First-principles data

Calculations on Ag5BiTe6 (#12) with AM05 yield a density of states within about 0.4 eV of the Fermi level of 0.516 states/eV per atom. With r²SCAN+D3(BJ), we obtain for AuAsS4 (#2) a lattice constant a of 5.783 Å, a lattice constant b of 7.122 Å and a lattice constant c of 8.033 Å. With PBEsol, we obtain for an I-on-S substitution (IS) in HgTl4S2 (#2) (site fraction 1/10) (remark: doubtful) a substitution energy of -0.25 eV. With r²SCAN, we obtain for MgFe2 (#194) a formation energy of 0.15 eV/atom. Calculations on KZnInCl6 (#5) with PBEsol yield a calculated band gap of 3.67 eV. With r²SCAN+rVV10+SOC, we obtain for a N-on-S substitution (NS) (site 5 of 10) in Ta2NbMo2S10 (#1) (site fraction 1/20) a density of states within about 0.4 eV of the Fermi level of 0.311 states/eV per atom. With r²SCAN, we obtain for a (100)-oriented Ag3CuIn surface (#62) (10.5 Å thick) a calculated band gap of 0.00 eV. With PBEsol, we obtain for a neutral Se vacancy in SnGeSe4 (P-42c) (24-atom cell) a calculated widest gap near the Fermi level of 0.444 eV and a calculated gap between filled and empty levels of 0.444 eV. With PET-OMat-S (machine-learned potential), we obtain for a neutral Pd vacancy in IrPdCuGa (F-43m) (32-atom cell, from the pure elements) a formation energy of 1.24 eV. With HSE06, we obtain for Li3PO4 (I-42m) an electron effective mass of 0.60 m_e. With HSE06+D3, we obtain for a two-dimensional (2D) nanosheet of WMoS2Se2 (#12) (thickness 1 layer) (remark: doubtful) an ionization potential of 5.58 eV. Calculations on a (010)-oriented HfZr2Rh2NiAl3 surface (#38) (6.1 Å thick) with r²SCAN (remark: doubtful) yield a density of states within about 0.2 eV of the Fermi level of 0.947 states/eV per atom. With PBEsol, we obtain for a (110) film of CdSnSb2 (about 14 Å thick) an ionization potential of 4.57 eV. Calculations on an Al-on-Zn substitution (AlZn) in Mg5AgZn2 (#69) (site fraction 1/8) with rVV10 (remark: doubtful: it includes the strain energy of another functional's geometry) yield a substitution energy of 0.51 eV. With PET-OMat-S (machine-learned potential), we obtain for a P-on-S substitution (PS) (site 1 of 4) in Hf3Zr2S8Te2 (#164) (site fraction 1/32) (remark: doubtful: it includes the strain energy of another functional's geometry) a substitution energy of 1.66 eV. With r²SCAN+SOC, we obtain for a Sn-on-vanadium substitution (Sn_V) in Ti3VC2N2 (#123) (site fraction 1/4) a substitution energy of 5.49 eV. With r²SCAN+D4, we obtain for the (001) surface of BiAlO3 (Pcca) (14.7 Å film) a surface energy of 1.86 J/m2. With vdW-DF3-opt2, we obtain for a (001) slab of La4GeSb (thickness ≈ 9 Å, indices referred to the ordered cell, P substituted for the outermost Sb) a calculated band gap of 0.00 eV. Calculations on Ta2Pt2SiGe (#31) with r²SCAN yield a volume of 15.5 Å³/atom. With BEEF-vdW, we obtain for SrLaCo2O5 (#123) a density of states within about 0.4 eV of the Fermi level of 0.723 states/eV per atom, a spin polarisation near the Fermi level of -49.53 % and a largest spin moment on one atom of 1.516 μB. Calculations on Al7P4As3 (#146) with r²SCAN yield an electron effective mass of 0.32 m_e. With HSE12s, we obtain for VPt3S2Se6 (Pm) a magnetic moment of 0.14 μB/atom. With HSE06, we obtain for a neutral Al-on-As antisite in GaAl3P2As2 (P-4m2) (32-atom cell) (remark: doubtful) a net spin moment of the cell of 0.000 μB. Calculations on Ta2MoO6 (#136) with r²SCAN yield a lattice constant a of 4.942 Å, a lattice constant c of 8.534 Å, a density of 8.826 g/cm³, a mean distance to the nearest neighbour of 2.010 Å and a shortest distance between two atoms of 1.980 Å.